Calculated properties

TaNb3N4 [Imm2] | DFT-r2SCAN | density of states within about 0.4 eV of the Fermi level: 0.172 states/eV per atom
orthorhombic perovskite LaScO3 (1 0 0), 5.8 Å thick film | B3LYP | electron affinity: 1.54 eV
PbSnS2 [R-3m], (10-10) surface, 5.9 Å film | DFT-PBE | calculated band gap: 0.47 eV [measured: bulk PbSnS2 (Pnma): optical gap 1.05 eV]
CrB-type VB [Cmcm], (001) surface, 7.4 Å film | DFT-PBE | surface energy: 3.85 J/m2
trigonal InGa2As2Sb [#156] | DFT (LDA) | density of states within about 0.4 eV of the Fermi level: 0.045 states/eV per atom
WMo [Cmmm] | DFT-r2SCAN | density of states within about 0.2 eV of the Fermi level: 0.483 states/eV per atom | mean Fermi velocity: 7.994 10⁵ m/s
orthorhombic PdNiGe2 (0 1 0) [#31], 11.2 Å thick film | DFT-PBE | surface energy: 1.37 J/m2
rhombohedral Pt3NiAl4 [#146], point defect Zn_Ni, site fraction 1/4 | DFT-PBEsol | substitution energy: 0.83 eV
B1 PbS (1 1 0), 6.3 Å thick film | DFT-PBE | work function: 4.23 eV [measured: PbS (Fm-3m): work function 4.8 eV]
orthorhombic Ti3Co2NiSi3 [#38], point defect In_Si (next to 4 Co, 2 Ni and 3 Ti), doped with 16.7% indium | DFT-PBE | density of states within about 0.4 eV of the Fermi level: 0.746 states/eV per atom
fluorite-type CoSi2 [#225] | DFT-PBEsol | formation energy: -0.57 eV/atom [measured: formation enthalpy -24.6 kcal/mol (298 K)]
monoclinic Ag3In2BiO6 (0 1 0) [#12], 5.1 Å thick film | vdW-DF-cx (remark: doubtful: it includes the strain energy of another functional's geometry) | surface energy: 1.11 J/m2